Calculated properties

formula; space group; method; result; experimental value
AlGaTi2(102) surface; #123; r2SCAN; E_surf 1.79 J m-2; -
MgN2Zr; #160; HSE06; calculated band-gap energy 1.96 eV; -
CrP2(20-1) surface; #12; RPBE; "RPBE-calculated oxygen adsorption energy ΔE_O* 0.63 eV; RPBE-calculated carbon adsorption energy ΔE_C* 2.74 eV; carbon adsorption energy minus oxygen adsorption energy calculated with the RPBE functional 2.11 eV"; -
O6Sc3Tl; #206; r2SCAN; "mass density 5.70 g/cm3; ΔE vs. competing phases 46 meV per atom"; -
As30BaCsLa32; #89; r2SCAN; enthalpy of formation -1.41 eV/atom; -
2H-SiC; P63mc; HSE06; calculated minimum direct energy gap 5.06 eV; SiC (cubic, F-43m): smallest direct gap = 6.0 eV (300 K)
AlPd7(100) surface; #225; r2SCAN; E_surf 1.73 J m-2; -
Ga2SeTe; #187; r2SCAN+rVV10; magnetic moment per atom 0.00 μB/atom; -
HfPt5Zn(113) surface; #123; r2SCAN; E_surf 1.84 J m-2; -
BiMn3Sn; #62; r2SCAN+rVV10; "mass density 8.33 g/cm3; ΔE vs. competing phases 67 meV per atom; cohesive energy 3.28 eV/atom; DOS at the Fermi level 0.78 per eV per atom"; -
B11C5P11Si5; #25; HSE06; "Heyd–Scuseria–Ernzerhof (HSE06) bulk modulus B 190 GPa; shear modulus calculated with the HSE06 hybrid functional 183 GPa; modulus of elasticity (HSE06) 415 GPa"; -
LaNi2Zn3; #191; r2SCAN; "shear modulus 41 GPa; E 108 GPa"; -